isolated slab with 5 metal-atom layers built from bulk P21/c Hf0.5Zr0.5O2 in the (-111) orientation, Hf and Zr in alternate planes, with 1 HF taken up on each face per 44 Å² cell; r2SCAN+rVV10 (remark: not checked against measurements); surface stress along the 6.73 Å cell edge (tensile positive): 2.98 N/m; surface stress f⊥ (perpendicular to the 6.73 Å cell edge, positive for tension): 3.19 N/m; magnitude of the surface shear stress along the 6.73 Å cell edge: 0.81 N/m